oxidative addition reaction Ru(CO)3 + HBr → RuHBr(CO)3 in the gas phase / CCSD(T)//ωB97X-D3(BJ) (remark: the same calculation in ωB97M-V missed its lab check on transition metals' reaction enthalpies) / ΔH_rxn at 298 K: -227.0 kJ/mol
zinc blende GaP, Sn dopant on a P site (SnP), charge +1, spin 1, about C3v symmetry, nucleus: Ga with 3 P at 2.35 Å and 1 Sn at 2.53 Å, 2.53 Å from the atom with the most spin / r2SCAN on HSE06 geometries (remark: the ground state is unsure; rough, as it's sensitive to the k-mesh; the isotropic part lacks core polarization; in a test radical the isotropic part was over 25% off the all-electron value) / isotropic hyperfine parameter a(⁶⁹Ga): -39.8 MHz / Ga-69 dipolar hyperfine constant A_dip (A∥ = A_iso + 2A_dip): -1.85 MHz
rutile SnO2 (P42/mnm), In on Sn's site next to N on O's site, in its lowest form at each charge / DD-r2SCAN (remark: the pair may not be bound; the supercell may bias an open shell's anisotropy; not checked against measurements) / strain derivative of the defect formation energy, dE_f/dε, for biaxial tension in the (001) plane, q = -1, E_F at the VBM: -130 meV/% / ∂E_form/∂ε for [100] uniaxial loading with free lateral relaxation, tensile strain positive, charge -1, Fermi energy at the VBM: -26 meV/%
octafluorocyclobutane adsorbed on bare monoclinic HfO2(001), molecular adsorbate, areal density 0.95 nm⁻² / rev-vdW-DF2//r2SCAN+rVV10 (remark: not checked against measurements; the surface is metastable, as it has a lower form; a bond of the surface opens) / E_slab+ads − E_slab − E_ads,free: -0.49 eV
Ti36Al54N10 (amorphous), formed by rapid cooling of the melt / GGA-PBEsol (remark: a learned potential made the glass) / mass per unit volume: 3.60 g/cm³
hydroxylated β-Ga2O3(010) surface with 5.8 terminal and 5.8 bridging OH groups per nm², surface O atom (bonded to 2 Ga, and to Ga of the adsorbate; 1.7 Å below the adsorbate-free surface's top heavy atom) beside the adsorbed product of the step O-GaEt2* + O3 → O-GaEt(CH2CH2-OOOH)* (earlier: GaEt3 binds at O-H and loses Et as C2H6), 0.73 nm⁻² coverage / r2SCAN ΔSCF on r2SCAN+rVV10 geometries (remark: its lab check passed, but had no case like this; the product may have lower forms) / O 1s binding energy (referenced to the vacuum level of the adsorbate-free surface, calibrated to one measured line): 535.85 eV / ΔBE(O 1s) vs. the substrate peak: 0.11 eV / initial-state O 1s chemical shift referenced to the substrate signal: 0.16 eV / final-state component of the O 1s CLS (referenced to the substrate line): -0.05 eV
H-terminated Ge(001)-(2×1) except at the reaction site, reaction AsCl3(g) → AsCl2* + Cl* (dissociative adsorption) at the two atoms of one dimer (bare Ge and bare Ge), 2.56 nm² surface cell / RPBE//r2SCAN+rVV10 (remark: not checked against measurements) / adsorption energy before reaction (negative if bound): 0.04 eV / E(product) − E(separated reactants): -1.20 eV
bare β-Mo2N(001), etch step CH3F(g) → CH3 (on 1 Mo) + F (on 1 Mo) (CH3F breaking its C-F bond), 1.44 nm² cell / transition-state theory on RPBE//r2SCAN+rVV10 (remark: not checked against measurements; its electronic state is in doubt; r2SCAN+rVV10's magnetism here may be an artefact; the surface is metastable, as it has a lower form) / lg(r/s⁻¹) per free surface site at 25 °C, starting from the gas at a pressure of 1 Torr: -9.4 / lg(r/s⁻¹) per free surface site at 250 °C, starting from the gas at a pressure of 1 Torr: -3.9 / lg(r/s⁻¹) per free surface site at 600 °C, starting from the gas at a pressure of 1 Torr: -0.7